Simulation summary

According to DFT (r2SCAN), La2Ni15Au2 (R-3m) has a states at the Fermi level per eV per atom of its element (La 5d) of 0.28, a states at the Fermi level per eV per atom of its element (La 4f) of 0.046, a states at the Fermi level per eV per atom of its element (Ni 3d) of 1.26 and a states at the Fermi level per eV per atom of its element (Au 5d) of 0.21.

According to r²SCAN+rVV10 shifted to the HSE06 gap, C12H17OP (P21) has a refractive index at long wavelengths of 1.70, an electronic permittivity of 2.88, a refractive index at 589 nm of 1.72, a birefringence at long wavelengths of 0.128, a birefringence at 589 nm of 0.145 and a Abbe number of 35.

According to DFT (r2SCAN), VPd5As (P4/mmm) (remark: metallic, and in good metals electrons carry most of the heat) has a bulk over shear modulus of 2.69, a longitudinal sound speed of 5.00 km/s, a transverse sound speed of 2.49 km/s, a mean sound speed of 2.79 km/s, a Debye temperature of 334 K and a minimum lattice thermal conductivity of 0.89 W/(m K).

According to DFT (r2SCAN), SrCaAgIn (F-43m) has an energy of formation of -0.37 eV/atom.